crystal  case  theory  remark  site-averaged initial-state O 1s CLBE shift relative to the same sites without the defect [eV]
amorphous InGaZnO₄ (a-InGaZnO₄)  11 non-hydroxyl O atoms (those within 4 Å of the defect) at interstitial H (charge -1; as a hydroxyl; nearest metals Zn at 2.4 Å, In at 2.6 Å, In at 2.6 Å, Zn at 2.8 Å and In at 3.2 Å)  r2SCAN  not checked against measurements; a learned potential made the glass; it may ionize in a larger cell; metals trap two of the electrons, and in HSE06 such forms are almost never as stable as charge +1; includes a lasting rearrangement of the glass; without the cell's charged background, about 0.2 eV higher per unit of positive charge  -0.09